DFT results

Within rSCAN, Ge1 S3 Se1 Sn1 (P1, #1) is found to have an effective mass of electrons of 0.38 m0.